Computed values

When HfNb₃Mn₈ in Cm is calculated with r2SCAN meta-GGA, the atomic volume is 15 Å^3/atom.
We ran r2SCAN meta-GGA on Ag₆Zn₄Al in Cmcm and found that its atomic volume is 16 Å^3/atom.
We ran r2SCAN+rVV10 on K₄Y₃MnTe₈ in R3̄m and found that its atomic volume is 34 Å^3/atom.
When Cu₄AuIn in F4̄3m is calculated with r2SCAN meta-GGA, the atomic volume is 14 Å^3/atom.
When AgMn5I12 in C2/m is calculated with r2SCAN+U+rVV10, the atomic volume is 34 Å^3/atom.
When Na5InO4 in Pbca is calculated with r2SCAN meta-GGA, the atomic volume is 15 Å^3/atom.
We ran r2SCAN meta-GGA on HfNiRhZn in I4̄m2 and found that its atomic volume is 14 Å^3/atom.
When Sr₈Pd₃In₄N₅ in Immm is calculated with r2SCAN meta-GGA, the atomic volume is 23 Å^3/atom.
We ran r2SCAN+rVV10 on PdPt₃Te₈ in C2/m and found that its atomic volume is 25 Å^3/atom.
When Ba₂HgCdPb₂ in P3m1 is calculated with r2SCAN meta-GGA, the atomic volume is 34 Å^3/atom.
When BaFeGa₃ in Pm3̄m is calculated with r2SCAN meta-GGA, the atomic volume is 21 Å^3/atom.
We ran r2SCAN+U on Rb₂LiFeCl₆ in Fm3̄m and found that its atomic volume is 25 Å^3/atom.
When NaPuVBr₆ in P3̄1c is calculated with r2SCAN+U, the atomic volume is 31 Å^3/atom.
When Y₅Al₂Bi₂ in Cmce is calculated with r2SCAN+rVV10, the atomic volume is 28 Å^3/atom.
When Sr₂IrPdIn₄ in Amm2 is calculated with r2SCAN meta-GGA, the atomic volume is 24 Å^3/atom.
When CePuBr₄ in P2/m is calculated with r2SCAN+rVV10, the atomic volume is 32 Å^3/atom.